{"compound": "silicon disulfide", "space_group": "P21/c, #14", "method": "ensemble Monte Carlo (on r²SCAN's valleys corrected by HSE06)", "electron drift velocity vd at E = 100 kV/cm [10⁷ cm/s]": 0.86}
{"compound": "NaInP2", "space_group": "P-421m", "method": "ensemble Monte Carlo (on r²SCAN's valleys corrected by HSE06)", "electron drift velocity vd at E = 100 kV/cm [10⁷ cm/s]": 0.75}
{"compound": "1T-hafnium disulfide", "system": "bands: hse06, direction: fastest, kelvin: 300, field: 100, length: 50", "method": "ensemble Monte Carlo (on r²SCAN's valleys corrected by HSE06)", "electron drift velocity vd at E = 100 kV/cm [10⁷ cm/s]": 0.44, "electron ⟨E⟩ at 100 kV/cm [eV]": 0.047, "mean electron velocity over the first 50 nm of travel (E = 100 kV/cm) [10⁷ cm/s]": 0.43, "electron mobility parallel to the electric field (Monte Carlo) [cm2/V·s]": 53}
{"compound": "Li2GeSe3", "space_group": "Imm2", "system": "bands: hse06, direction: fastest, kelvin: 300, field: 100, length: 50", "method": "ensemble Monte Carlo (on r²SCAN's valleys corrected by HSE06)", "remark": "with couplings borrowed from higher states", "electron drift velocity vd at E = 100 kV/cm [10⁷ cm/s]": 1.09, "electron ⟨E⟩ at 100 kV/cm [eV]": 0.075, "mean electron velocity over the first 50 nm of travel (E = 100 kV/cm) [10⁷ cm/s]": 1.06, "electron mobility parallel to the electric field (Monte Carlo) [cm2/V·s]": 160}
{"compound": "PbCd(BO3)2", "space_group": "R-3, #148", "system": "bands: hse06, direction: fastest, kelvin: 300, field: 100, length: 50, deformation: 0.5", "method": "ensemble Monte Carlo (on r²SCAN's valleys corrected by HSE06, with an input set by hand)", "remark": "with an input chosen by hand", "electron drift velocity vd at E = 100 kV/cm [10⁷ cm/s]": 0.53, "electron ⟨E⟩ at 100 kV/cm [eV]": 0.050, "mean electron velocity over the first 50 nm of travel (E = 100 kV/cm) [10⁷ cm/s]": 0.51, "electron mobility parallel to the electric field (Monte Carlo) [cm2/V·s]": 62}